| Compound | Symmetry | System | experiment | Theory | Remark | Result |
|---|---|---|---|---|---|---|
| Br1 Na1 | Pm-3m | - | - | AM05 | - | elastic constant C11 62.58 GPa; elastic constant C12 0.40 GPa; elastic constant C44 -2.25 GPa |
| B4 Co1 Gd1 | Pbam | - | - | PBE+U | - | lattice parameter along the a axis 5.930 Å; unit-cell edge length b 11.49 Å; c lattice constant 3.417 Å |
| Hf1 Si8 V3 | Amm2 | +0.75% [001] uniaxial strain | - | PBEsol | - | volume per atom 13.6 Å3/atom |
| Cl12 Cs4 Hf1 Sn1 | R-3m | +1.5% equibiaxial strain in (10-10) | - | PBEsol | - | volume per atom 31.3 Å3/atom |
| Al3 Co1 Ir1 Pt1 | P4mm | -0.8% [100] uniaxial strain | - | PBEsol | - | c lattice constant 9.575 Å; volumetric mass density 11.22 g/cm3; mean NN distance 2.537 Å; shortest Ir–neighbor distance in the first coordination shell 2.581 Å; maximum distance from Ir to its first-shell neighbors 3.045 Å; mean transverse normal strain 0.289 % |
| Br1 Cl1 K2 | R-3m | +1% equibiaxial strain in (0001) | - | PBEsol | - | minimum optical phonon frequency ω_min at the Γ point (imaginary modes negative) 84.25 cm^-1 |
| Nb5MoC3N3 | P3m1 | +1.5% biaxial strain in the (0001) plane | - | LDA+SOC | - | near-Fermi-level density of states (DOS, window half-width ≈ 0.4 eV) 0.465 states/eV per atom |
| cubic BAs | - | - | - | PBE | - | CBM effective mass 0.30 m_0 |
| N3 Ta1 W2 | P-3m1 | - | - | SevenNet-l3i5 (machine-learned potential) | - | formation energy from the elements -0.26 eV atom⁻¹ |
| In1 S3 Sb1 | - | free-standing 2D crystal | - | PBEsol | without LO-TO splitting | highest phonon wavenumber at q = 0 (without LO–TO splitting) 289 cm^-1 |
| Al2 Hf1 O6 Pb1 | Imm2 | - | - | MACE-MPA-0+D3(BJ) (machine-learned potential) | without LO-TO splitting | highest phonon wavenumber at q = 0 (without LO–TO splitting) 753 cm^-1 |
| O4 Si1 Ti1 | I41md | constrained to the GeSiO4 lattice | - | PBEsol+U | - | computed Eg 2.07 eV |
| Mg2 Se1 Te3 Zn2 | Pm | +2% equibiaxial strain in (001) | - | PBEsol | - | lattice parameter along the a axis 7.618 Å; unit-cell edge length b 4.413 Å; c lattice constant 7.508 Å; volumetric mass density 4.480 g/cm3; mean NN distance 2.624 Å; shortest Se–neighbor distance in the first coordination shell 2.550 Å |
| Pb1 S1 Se3 V1 | P3m1 | constrained to the VSnSSe3 lattice | - | PBE+D3(BJ) | - | mean NN distance 2.607 Å; average distance from the Pb site to its 6 nearest neighbors 2.702 Å |
| Co1 Cu1 Pt2 | P-6m2 | - | - | PBE | - | formation energy from the elements -0.08 eV atom⁻¹ |
| Co1 Mn5 Sb9 | P4/n | - | - | PBE | - | magnetization M 1.03 Bohr magnetons per atom |
| Bi1 O6 Pb2 Ta1 | I4/m | - | - | SevenNet-l3i5 (machine-learned potential) | - | volume per atom 15.4 Å3/atom |
| Cl6 Cu1 K2 Pb1 | Fm-3m | at 1 gigapascals | - | PBE+D3(BJ) | doubtful | near-Fermi-level density of states (DOS, window half-width ≈ 0.2 eV) 0.168 states/eV per atom |
| Cu2FeSnSe4 | Fmm2 | - | - | PBE | - | maximum distance from Se to its first-shell neighbors 2.670 Å |
| Hf1 O8 Si2 Sn1 | I-4m2 | -0.5% equibiaxial strain in (001) | - | r2SCAN | - | computed Eg 3.64 eV |
| LaAu3SiAl | P2/m | -3% uniaxial strain along [100] | - | PBEsol | - | near-Fermi-level density of states (DOS, window half-width ≈ 0.2 eV) 0.357 states/eV per atom; strain-induced change in total energy 7.577 meV/atom; uniaxial normal stress (compression negative) -4.255 GPa |
| orthorhombic PtSi | Pnma | at 3 gigapascals | PtSi (B31, Pnma) at ambient pressure: band gap = 0 eV (a metal, no gap) | r2SCAN | - | computed Eg 0.00 eV |
| As2 Ca1 Mn2 O8 | R-3 | - | - | PBE+U | - | largest on-site spin moment 4.650 Bohr magnetons |
| B2 RuSi | - | +2% equibiaxial strain in (001) | - | PBEsol | without LO-TO splitting | highest phonon wavenumber at q = 0 (without LO–TO splitting) 218 cm^-1 |
| Hg2AuBi | F-43m | at 3 GPa | - | PBE | - | volume per atom 23.5 Å3/atom |
| ilmenite-type ZnTiO3 | - | - | - | PBEsol | - | volume per atom 10.3 Å3/atom |
| Al2 Lu1 O6 Y1 | P-3m1 | - | - | MACE-MPA-0 (machine-learned potential) | - | volume per atom 11.7 Å3/atom |
| Al4 Mg1 S8 Zn1 | F-43m | - | - | HSE06@PBE | - | computed Eg 3.46 eV |
| O6 Pb2 Sn1 Ti1 | P4mm | - | - | PBEsol | - | lattice parameter along the a axis 3.992 Å; c lattice constant 8.174 Å; volumetric mass density 8.627 g/cm3; mean NN distance 2.080 Å; shortest O–neighbor distance in the first coordination shell 1.816 Å; maximum distance from O to its first-shell neighbors 2.105 Å |
| calcite-type CoCO3 | - | - | density = 4.13 g/cm³ (given as relative density), a = 4.658, c = 14.958 Å (calcite type (cobalticalcite), 299 K, X-ray diffraction) | PBE | - | volumetric mass density 4.138 g/cm3; mean NN distance 1.461 Å; lattice parameter along the a axis 4.686 Å; c lattice constant 15.06 Å; average distance from the Co site to its 6 nearest neighbors 2.122 Å |
| In2 N4 Sc1 Y1 | C2/m | - | - | r2SCAN | - | formation energy from the elements -0.98 eV atom⁻¹ |
| Mg7PbSe6Te2 | Amm2 | - | - | PBEsol | - | volumetric mass density 3.928 g/cm3; mean NN distance 2.616 Å; lattice parameter along the a axis 4.331 Å; unit-cell edge length b 17.45 Å; c lattice constant 12.37 Å; average distance from the Pb site to its 4 nearest neighbors 2.919 Å |